First-principles data

1. europium palladium germanide (EuPd2Ge2) in P4/nmm, at 4 GPa: PBE largest single-site spin moment (m_max) 6.474 μ_B
2. cadmium tin sulfide (CdSnS2) in P4mm: PBEsol (remark: doubtful: it includes the strain energy of another functional's geometry) ΔHf -0.30 eV atom⁻¹
3. scandium yttrium nitride (ScYN2) in P4/mmm, on the lattice of ScInN2: MACE-MPA-0 (machine-learned potential) incompressibility 233 GPa
4. Cr2AlNbSe6 in R3, -0.75% biaxial strain in the (0001) plane: revPBE density of states N(E) averaged over approximately EF ± 0.2 eV 0.286 states/eV per atom, near-EF spin polarization -74.69 %, largest single-site spin moment (m_max) 2.541 μ_B